Computed values

At the ωB97X-D3(BJ) level, the homogeneous gas-phase silylation step MoCl₄ + Si₂Cl₆ → Mo(SiCl₃)Cl₃ + SiCl₄ shows a reacting Mo-Cl bond length in reactant 1 of 2.22 Å, a Mayer bond order in reactant 1 of the Mo–Cl bond involved in the reaction of 1.12, a Hirshfeld charge of Mo in the first reactant of 0.61 e, a reactive silicon–silicon bond length in the second reactant of 2.31 Å, a MBO of the reacting Si–Si bond in reactant 2 of 0.90 and a Hirshfeld charge q(Si) at the reaction centre of the second reactant of 0.24 e.
According to ωB97X-D3(BJ), the gas-phase protonolysis TS for MoCl₅ + CH₃CH₂OH → Mo(CH₃CH₂O)Cl₄ + HCl (doublet reaction channel) has a breaking Mo–Cl bond length of 2.66 Å, a bond order (Mayer) of the Mo–Cl bond undergoing cleavage of 0.55, a breaking H–O bond length of 1.32 Å, a bond order (Mayer) of the H–O bond undergoing cleavage of 0.29, an incipient Mo–O bond distance of 1.95 Å and a Mayer bond order (MBO) of the Mo–O bond being formed of 0.73.
According to ωB97X-D3(BJ), the gas-phase ligand exchange Mo(N(CH3)2)4 + AlCl3 → Mo(N(CH3)2)3Cl + Al(N(CH3)2)Cl2 has a new Mo–Cl bond length in the first product of 2.31 Å, a first-product Mayer bond order for the newly created Mo–Cl bond of 0.95, a partial atomic charge (Hirshfeld) on Mo in product 1 of 0.60 e, a new Al–N bond length in the second product of 1.75 Å, a Mayer bond order of the new Al-N bond in the second product of 1.25 and a q(Al) (Hirshfeld, second product) of 0.55 e.
At the ωB97X-D3(BJ) level, the product complex of the vapor-phase ligand redistribution MoH₃Cl₂ + AlH₃ → MoH₄Cl + AlH₂Cl (doublet state) shows a scissile Mo–Cl bond distance of 4.14 Å, a Mo–Cl Mayer BO (bond cleaved in the reaction) of 0.03, a scissile Al–H bond distance of 2.14 Å, an Al–H Mayer BO (bond cleaved in the reaction) of 0.13, a Mo–H distance (bond formed in the reaction) of 1.66 Å and a Mayer bond order (MBO) of the Mo–H bond created during the reaction of 0.79.
At the ωB97X-D3(BJ) level, an intermediate local minimum on the potential energy surface of the gas-phase protolysis Mo(NH₂)₃Cl₂ + NH₃ → Mo(NH₂)₄Cl + HCl (doublet, whose only reacting bonds are the old H-N and the new Mo-N, off the path) shows a scissile Mo–Cl bond distance of 3.70 Å, a Mo–Cl Mayer BO (bond cleaved in the reaction) of 0.09, a scissile H–N bond distance of 1.04 Å, a H–N Mayer BO (bond cleaved in the reaction) of 0.88, a Mo–N distance (bond formed in the reaction) of 2.27 Å and a Mayer bond order (MBO) of the Mo–N bond created during the reaction of 0.50.
At the ωB97X-D3(BJ) level, the gas-phase adduct of MoO₂(NH₂)Cl with NH₃ preceding protonolysis to MoO₂(NH₂)₂ and HCl (calculated as a singlet) shows a scissile Mo–Cl bond distance of 2.35 Å, a Mo–Cl Mayer BO (bond cleaved in the reaction) of 0.88, a scissile H–N bond distance of 1.01 Å, a H–N Mayer BO (bond cleaved in the reaction) of 0.97, a Mo–N distance (bond formed in the reaction) of 2.35 Å and a Mayer bond order (MBO) of the Mo–N bond created during the reaction of 0.37.
At the ωB97X-D3(BJ) level, the product adduct of the vapor-phase abstraction step MoOCl₄ + GeH₃ → MoOCl₃ + GeH₃Cl (doublet state) shows a scissile Mo–Cl bond distance of 2.61 Å, a Mo–Cl Mayer BO (bond cleaved in the reaction) of 0.43, a Ge–Cl distance (bond formed in the reaction) of 2.21 Å and a Mayer bond order (MBO) of the Ge–Cl bond created during the reaction of 0.79.